formula, symmetry, case, functional, remark, result
K2SBr5Cl, I4mm, -, MS0, -, computed band gap 1.71 eV
Sn3AuPt4Ca2, P-4m2, "neutral Va_Pt center (site 1 of 3), supercell size: 30 atoms, reference: pure elements", MS-B86bl, doubtful: it includes the strain energy of another functional's geometry, formation energy 1.43 eV
IrFe4, I4/m, "(110) surface plane, 9.1 Å thick", PBEsol, -, work function 4.08 eV
AlCr3Nb2, R-3m, "In_Al center, sublattice concentration 1/4", HSE06, -, substitution energy 1.93 eV